m-HfO2, Sr dopant on a Hf site (SrHf), charge -1, spin 1/2, about C1 symmetry, nucleus: Hf with 7 O at 2.04 to 2.23 Å, 6.77 Å from the atom with the most spin by HSE06 (remark: this charge is never the stable one; the isotropic part lacks core polarization) -> isotropic ¹⁷⁷Hf hyperfine coupling a 2.07 MHz, axial ¹⁷⁷Hf hyperfine coupling b (A∥ = a + 2b) 0.23 MHz